DFT results

We ran r2SCAN+rVV10 on ZrSi2 (021)/SrGa4O7 (110) (remark: this method failed a lab check: work of separation) and found that its interface separation energy is 1.49 J/m2. We ran r2SCAN+rVV10 on P63/mmc Ta4AlC3(0001) on F-43m ZnS(110) and found that its shortest distance across the interface is 2.51 Å and its interfacial dipole energy is 1.03 eV. When NaNiSbO4 (P2/c, no. 13) is calculated with r2SCAN, the compression modulus is 79 GPa. When TaN (10-10) [P-6m2]/WC (10-10) is calculated with r2SCAN+rVV10, the shortest distance across the interface is 2.25 Å and the contact potential is 0.0649 eV.